Simulation summary

NiPdGaAl (F-43m) was studied in r2SCAN, where its Bader volume averaged over Ni sites equals 14.5 Å^3, its Bader volume averaged over Pd sites equals 19.5 Å^3, its Bader volume averaged over Ga sites equals 12.3 Å^3 and its Bader volume averaged over Al sites equals 6.4 Å^3. Within r2SCAN, ScMn<sub>3</sub>Rh<sub>4</sub> (Im-3m) is found to have a Bader volume averaged over Sc sites of 9.2 Å^3, a Bader volume averaged over Mn sites of 10.9 Å^3 and a Bader volume averaged over Rh sites of 18.5 Å^3. C18H38Cl4CrO4Zn2 (P-1) was studied in r²SCAN+rVV10, where its Bader volume averaged over Cr sites equals 10.9 Å^3, its Bader volume averaged over Zn sites equals 13.9 Å^3, its Bader volume averaged over H sites equals 6.7 Å^3, its Bader volume averaged over C sites equals 8.9 Å^3, its Bader volume averaged over O sites equals 11.5 Å^3 and its Bader volume averaged over Cl sites equals 29.2 Å^3. Within r2SCAN, Ba<sub>2</sub>Ca<sub>3</sub>InAl<sub>5</sub> (P-6m2) is found to have a Bader volume averaged over Ba sites of 30.9 Å^3, a Bader volume averaged over Ca sites of 16.6 Å^3, a Bader volume averaged over In sites of 57.3 Å^3 and a Bader volume averaged over Al sites of 28.5 Å^3. RbKSnSe<sub>2</sub>S (P-1) was studied in r²SCAN+rVV10, where its Bader volume averaged over Rb sites equals 29.3 Å^3, its Bader volume averaged over K sites equals 22.4 Å^3, its Bader volume averaged over Sn sites equals 20.6 Å^3, its Bader volume averaged over Se sites equals 42.0 Å^3 and its Bader volume averaged over S sites equals 40.1 Å^3. Within r2SCAN, Ce<sub>5</sub>Cm<sub>3</sub>N<sub>8</sub> (R-3m) is found to have a Bader volume averaged over Ce sites of 17.8 Å^3, a Bader basin volume averaged over Cm sites of 18.2 Å^3 and a Bader volume averaged over N sites of 14.5 Å^3. Within r2SCAN, Y<sub>2</sub>Zn<sub>3</sub>Si (Pmc2<sub>1</sub>) is found to have a Bader volume averaged over Y sites of 16.1 Å^3, a Bader volume averaged over Zn sites of 19.8 Å^3 and a Bader volume averaged over Si sites of 25.5 Å^3. Within r²SCAN+U, SrCaFe<sub>2</sub>O<sub>5</sub> (Pna2<sub>1</sub>) is found to have a Bader volume averaged over Sr sites of 16.1 Å^3, a Bader volume averaged over Ca sites of 11.7 Å^3, a Bader volume averaged over Fe sites of 8.8 Å^3 and a Bader volume averaged over O sites of 14.3 Å^3.